Simulation summary

Formula	Functional	Remark	Binding energy (at its deepest site, against the free atom, positive if bound) [eV]	Energy relative to an adatom on the pristine sheet (at its deepest site) [eV]
isolated In atom on substrate-free 1H-MoSe2 single layer with a through-thickness Se divacancy, one Se atom missing from each face at the same lateral site	HSE06+rVV10 on r²SCAN+rVV10 geometries	the same calculation in r2SCAN+rVV10 missed its lab check	2.70	-1.38